We ran HSE06 hybrid DFT on a Ni interstitial defect in 3C-SiC (space group F-43m, cubic) and found that its dNN(Ni–C) at q = +1 is 1.93 Å and its dNN(Ni–C) at q = 0 is 1.98 Å.